First-principles data

tetragonal MgLa$_2$YN (P4/mmm) by HSE06 => density of states within about 0.2 eV of the Fermi level 0.929 states/eV per atom, shear modulus (Hill average) 26.97 GPa, Young's modulus (Hill average) 67.89 GPa, elastic constant C11 110.8 GPa, elastic constant C12 37.95 GPa, elastic constant C13 36.21 GPa
Ru3AgCu2 (P4/mmm) by r2SCAN+SOC => density of states within about 0.2 eV of the Fermi level 1.325 states/eV per atom
tetragonal RhPdZnAl (P4mm) by r2SCAN => density of states within about 0.2 eV of the Fermi level 0.291 states/eV per atom, mean Fermi velocity 6.252 10⁵ m/s, Drude plasma energy (mean over directions) 5.503 eV, Drude plasma energy (in the basal plane) 5.867 eV, resistivity times mean free path, ρλ (mean over directions) 13.86 10⁻¹⁶ Ω m², resistivity times mean free path, ρλ (in the basal plane) 11.93 10⁻¹⁶ Ω m²
cubic Zr$_3$Pt (Pm$\bar{3}$n), fixed Ti$_3$Pt cell by HSE03 => density of states within about 0.2 eV of the Fermi level 0.788 states/eV per atom
tetragonal ScHfV$_2$P$_2$ (I4mm) by PBEsol => density of states within about 0.2 eV of the Fermi level 0.388 states/eV per atom, shear modulus (Hill average) 101.8 GPa, Young's modulus (Hill average) 255.6 GPa, elastic constant C11 255.6 GPa, elastic constant C12 156.9 GPa, elastic constant C13 100.3 GPa
Pt, uniaxial [111] strain of +1% by HSE06 => density of states within about 0.2 eV of the Fermi level 1.400 states/eV per atom, mean Fermi velocity 5.090 10⁵ m/s
PtCoO$_2$ delafossite by optB88-vdW (remark: doubtful: the average over energy may be far from the value at the Fermi level itself, and can even change the other way) => density of states within about 0.2 eV of the Fermi level 0.204 states/eV per atom
trigonal V$_2$O (P$\bar{3}$m1) by PBEsol => density of states within about 0.2 eV of the Fermi level 0.692 states/eV per atom, mean Fermi velocity 2.486 10⁵ m/s
hexagonal CaCuGe (P$\bar{6}$m2), fixed SrCuGe cell by LDA => density of states within about 0.2 eV of the Fermi level 0.522 states/eV per atom, mean Fermi velocity 5.689 10⁵ m/s
cubic ScAgCuIn (F$\bar{4}$3m), -1% equibiaxial strain in (001) by SG4 => density of states within about 0.2 eV of the Fermi level 0.376 states/eV per atom, mean Fermi velocity 5.914 10⁵ m/s, energy relative to the unstrained cell 1.066 meV/atom, mean in-plane stress, positive in tension -0.822 GPa
MoIr4Al5 (P4/mmm) by HSE06 => density of states within about 0.2 eV of the Fermi level 0.261 states/eV per atom
D022 TaAl$_3$, applied [100]–[001] shear of +0.75% by r2SCAN => density of states within about 0.2 eV of the Fermi level 0.150 states/eV per atom, mean Fermi velocity 3.375 10⁵ m/s, energy relative to the unstrained cell 0.321 meV/atom, shear stress 0.876 GPa
orthorhombic ordered YSb$_{0.2}$P$_{0.8}$ (Immm), applied [010]–[001] shear of +2.25% by r2SCAN => density of states within about 0.2 eV of the Fermi level 0.098 states/eV per atom, energy relative to the unstrained cell 1.685 meV/atom, shear stress 0.980 GPa
orthorhombic La$_2$Cu$_2$Zn (Immm) by r2SCAN+rVV10 => density of states within about 0.2 eV of the Fermi level 0.718 states/eV per atom
tetragonal TaCuGeSi (P4/nmm), fixed HfCuGeSi cell by PBEsol => density of states within about 0.2 eV of the Fermi level 0.245 states/eV per atom
gupeiite (Fe$_3$Si), uniaxial [110] strain of -3.6%, laterally clamped by PBEsol => density of states within about 0.2 eV of the Fermi level 0.994 states/eV per atom, mean Fermi velocity 1.707 10⁵ m/s, spin polarisation near the Fermi level 35.07 %, largest spin moment on one atom 2.408 μB, uniaxial stress, positive in tension -16.68 GPa [observed: unstrained Fe3Si (DO3, Fm-3m): ordered moment 2.23 μB (for Fe, D site, 8 nearest Fe neighbours, neutron diffraction)]
orthorhombic AuPt (Pmmn) by HSE06 => density of states within about 0.2 eV of the Fermi level 0.539 states/eV per atom, mean Fermi velocity 6.937 10⁵ m/s
hexagonal HfTi$_2$ (P$\bar{6}$2m), fixed HfZr$_2$ cell by LDA => density of states within about 0.2 eV of the Fermi level 1.351 states/eV per atom
Rh3Hg2Sb (P-3m1) by r2SCAN+D3(BJ)-ATM+SOC => density of states within about 0.2 eV of the Fermi level 0.676 states/eV per atom
cubic WSi (P2$_1$3), fixed CrSi cell by LAK => density of states within about 0.2 eV of the Fermi level 0.441 states/eV per atom
tetragonal ZnCo$_3$Al$_2$ (P4/mmm), fixed MgCo$_3$Al$_2$ cell by r2SCAN => density of states within about 0.2 eV of the Fermi level 0.334 states/eV per atom, Drude plasma energy (mean over directions) 4.026 eV, Drude plasma energy (in the basal plane) 4.264 eV, Drude plasma energy (along c) 3.502 eV, resistivity times mean free path, ρλ (mean over directions) 15.35 10⁻¹⁶ Ω m², resistivity times mean free path, ρλ (in the basal plane) 13.57 10⁻¹⁶ Ω m²
hexagonal TiCoSi (P$\bar{6}$2m) by M11-L (remark: doubtful: the average over energy may be far from the value at the Fermi level itself, and can even change the other way) => density of states within about 0.2 eV of the Fermi level 0.580 states/eV per atom
hexagonal Ti$_2$PtPdGa$_2$ (P$\bar{6}$m2), at 8 GPa by r2SCAN => density of states within about 0.2 eV of the Fermi level 0.552 states/eV per atom
tetragonal TiMo$_2$Ru$_3$ (P4/mmm) by WC => density of states within about 0.2 eV of the Fermi level 0.857 states/eV per atom